First-principles data

| crystal | symmetry | theory | result | measured |
|---|---|---|---|---|
| trigonal Co$_{2}$Ga$_{3}$Ni | P$\bar{3}$m1 | GGA-PBE | maximum on-site magnetic moment 0.66 μ_B; saturation magnetization 0.23 T; unsigned degree of spin polarisation at E$_{F}$ 25 %; ferromagnetic stabilization energy relative to the lowest competing magnetic order 27 meV per magnetic atom | - |
| Sr2GaNbO6 | I4/m | r2SCAN meta-GGA | ρ$_{calc}$ 5.88 g/cm^3; formation energy ΔE$_{cp}$ relative to the most competing phases -28 meV atom⁻¹; atomization energy per atom 5.97 eV per atom | - |
| Cu/Ni(111) at +1% strain, 220 °C, 100 Pa | - | RPBE | lowest swap energy with the first subsurface layer 0.29 eV; activation barrier for the O + H reaction 1.10 eV; activation barrier for OH + H 1.01 eV | - |
| Cu$_{2}$O:Na ([Na] = 10^16 cm⁻³, growth temperature 600 °C, anion share 0.8) | - | r2SCAN | acceptor level above the valence band maximum 0.145 eV; log₁₀ of the concentration of compensating charges in cm⁻³ 13.69 | - |
| rhombohedral GaMg$_{2}$O$_{6}$Sb | R3 | r2SCAN+rVV10 | calculated minimum direct energy gap 3.64 eV | - |
| orthorhombic Au$_{2}$P$_{2}$Tl | Cmcm | r2SCAN meta-GGA | ρ$_{calc}$ 10.33 g/cm^3; formation energy ΔE$_{cp}$ relative to the most competing phases -59 meV atom⁻¹; atomization energy per atom 3.33 eV per atom; total DOS at the Fermi energy 0.29 per eV per atom | - |
| monoclinic GdMo$_{2}$O$_{9}$Sb | C2/c | r2SCAN meta-GGA | calculated energy band gap 3.5 eV | - |
| Li2BaGeSe4 | I-42m | r2SCAN+rVV10 | ρ$_{calc}$ 4.41 g/cm^3; formation energy ΔE$_{cp}$ relative to the most competing phases -27 meV atom⁻¹; atomization energy per atom 3.88 eV per atom | density = 4.431 g/cm³ (tetragonal, calculated from X-ray cell) |